First-principles data

a-HfO2 with a surface OH coverage of 6.7 per nm², reaction O-H* + HfCpCl3 → O-HfCl3* + CpH (HfCpCl3 = trichloro(cyclopentadienyl)hafnium) at a full inhibitor layer of butanethiol (bound by BuSH + OH* → C4H9S* + H2O; 3.3 per nm²), less one molecule per cell,, in-plane cell area 1.19 nm² by optB88-vdW//r2SCAN+rVV10 (remark: not checked against measurements; one patch of a glass that a learned potential made) → saddle-point energy relative to the isolated reactants -0.18 eV, activation barrier from the adsorbed state 1.37 eV, increase in TS energy caused by the inhibitor, relative to the uninhibited surface, each at its best site 0.99 eV, energy change of reaction from isolated reactants to adsorbed products -0.75 eV, reaction energy between isolated reactants and isolated products -0.82 eV